DFT results

TaSi2 (space group P3112, no. 151), substitutional W on the Si site, 1 of 18 replaced | DFT-PBEsol | mean density of states in a window of roughly ±0.4 eV centred on EF: 0.343 states/eV per atom
Y2Au2In (space group P4/mbm), neutral Y interstitial, 30-atom cell | r2SCAN+SOC | mean density of states in a window of roughly ±0.4 eV centred on EF: 0.505 states/eV per atom
LaFeCoB2 (space group I-4m2, no. 119), neutral B vacancy, cell size N_atoms = 25 | r2SCAN+rVV10 | mean density of states in a window of roughly ±0.4 eV centred on EF: 0.568 states/eV per atom | electron spin polarization in an energy window around EF: -24.66 % | total spin magnetic moment of the cell: 5.301 μ_B | largest local magnetic moment (spin contribution): 2.305 μ_B
Nb3S4 (space group P63/m, no. 176), substitutional O on the S site (6-fold site), 1 of 16 replaced | DFT-PBEsol | mean density of states in a window of roughly ±0.4 eV centred on EF: 0.411 states/eV per atom
HfTa2Nb5N8 (space group P1, no. 1), neutral N vacancy (site 7 of 8), cell size N_atoms = 32 | DFT-r2SCAN | mean density of states in a window of roughly ±0.4 eV centred on EF: 0.361 states/eV per atom
W7Mo5 (space group Cmmm, no. 65), substitutional Re on the W site (site 2 of 3), 1 of 14 replaced | r2SCAN+D3(BJ) | mean density of states in a window of roughly ±0.4 eV centred on EF: 0.540 states/eV per atom
WRuO4 (space group Cmmm, no. 65) | DFT-PBEsol | mean density of states in a window of roughly ±0.4 eV centred on EF: 0.461 states/eV per atom
Sr2Rh4PdSb3 (space group P-4m2, no. 115) | DFT-HSE06 | mean density of states in a window of roughly ±0.4 eV centred on EF: 0.565 states/eV per atom
Ti5TaRu6 (space group Immm, no. 71) | DFT-HSE06 (remark: doubtful: the average over energy may be far from the value at the Fermi level itself, and can even change the other way) | mean density of states in a window of roughly ±0.4 eV centred on EF: 0.225 states/eV per atom
Ca2La4As3N2 (space group I4/mmm, no. 139), neutral As-on-N antisite defect, cell size N_atoms = 33 | HISS | mean density of states in a window of roughly ±0.4 eV centred on EF: 0.194 states/eV per atom
Au3Ag7In2 (space group P3m1, no. 156), neutral In vacancy (next to 3 Ag, 3 Au and 6 In), cell size N_atoms = 48 | SG4 | mean density of states in a window of roughly ±0.4 eV centred on EF: 0.301 states/eV per atom
Fe2TlS2 (space group I4/mmm, no. 139), neutral S-on-Tl antisite defect, cell size N_atoms = 25 | BLYP | mean density of states in a window of roughly ±0.4 eV centred on EF: 0.470 states/eV per atom
VPt12Pd3 (space group P4/mmm, no. 123) | DFT-HSE06 | mean density of states in a window of roughly ±0.4 eV centred on EF: 0.952 states/eV per atom
Ta6MoC7 (space group C2/m, no. 12), substitutional vanadium on the Ta site (site 1 of 3), 1 of 18 replaced | DFT-PBEsol | mean density of states in a window of roughly ±0.4 eV centred on EF: 0.345 states/eV per atom
Pt3In2 (space group P63/mmc, no. 194), substitutional Bi on the In site (site 3 of 3), 1 of 16 replaced | r2SCAN+rVV10 | mean density of states in a window of roughly ±0.4 eV centred on EF: 0.238 states/eV per atom
cubic Laves phase YbIr2, substitutional Sc on the Yb site, 1 of 8 replaced | DFT-PBEsol | mean density of states in a window of roughly ±0.4 eV centred on EF: 0.773 states/eV per atom
D019 MoIr3, substitutional Sb on the Mo site, 1 of 6 replaced | BEEF-vdW | mean density of states in a window of roughly ±0.4 eV centred on EF: 0.664 states/eV per atom
Ti3TaC2N2 (space group R-3m, no. 166), neutral Ta vacancy, cell size N_atoms = 32 | DFT-r2SCAN | mean density of states in a window of roughly ±0.4 eV centred on EF: 0.305 states/eV per atom
Ta2W3Mo2 (space group C2/m, no. 12), neutral W vacancy (8-fold site), cell size N_atoms = 28 | DFT-PBEsol | mean density of states in a window of roughly ±0.4 eV centred on EF: 0.613 states/eV per atom
Zr5NbCN5 (space group P4/mmm, no. 123) | DFT-PBEsol | mean density of states in a window of roughly ±0.4 eV centred on EF: 0.291 states/eV per atom
perovskite SrFeO3, substitutional Zn on the Fe site, 1 of 8 replaced | DFT (LDA) | mean density of states in a window of roughly ±0.4 eV centred on EF: 0.264 states/eV per atom | electron spin polarization in an energy window around EF: -28.89 % | total spin magnetic moment of the cell: 22.67 μ_B | largest local magnetic moment (spin contribution): 2.575 μ_B
Pt3AgCu4 (space group Pmm2, no. 25) | optPBE-vdW | mean density of states in a window of roughly ±0.4 eV centred on EF: 0.546 states/eV per atom
Na3HgF6 (space group R3, no. 146), neutral Na vacancy (site 2 of 3), cell size N_atoms = 30 | r2SCAN-L (remark: doubtful: the average over energy may be far from the value at the Fermi level itself, and can even change the other way) | mean density of states in a window of roughly ±0.4 eV centred on EF: 0.573 states/eV per atom
Sr3TaTi2O9 (space group P-3m1, no. 164), neutral Sr vacancy (site 1 of 2), cell size N_atoms = 30 | DFT-PBEsol | mean density of states in a window of roughly ±0.4 eV centred on EF: 0.000 states/eV per atom